{"compound": "Pt7Ag6", "space_group": "R-3m", "method": "DFT (PBEsol)", "ΔHf [eV atom⁻¹]": 0.05}
{"compound": "BaBr3Rb (100) surface", "space_group": "Pmmn", "system": "12.2 Å film", "method": "DFT-LDA", "IP [eV]": 5.69}
{"compound": "S6SnTiZr", "space_group": "R3", "method": "rVV10", "K0 [GPa]": 36}
{"compound": "Ni2O4Sn", "space_group": "Fd-3m", "method": "DFT (PBEsol)", "isotropic shear modulus μ (Hill approximation) [GPa]": 47.42, "Young's modulus E in the Hill approximation [GPa]": 131.1, "elastic stiffness c11 [GPa]": 225.9, "elastic stiffness c12 [GPa]": 165.2, "elastic stiffness c44 [GPa]": 63.93, "Γ-point frequency of the computational cell's topmost phonon branch [cm^-1]": 604.6}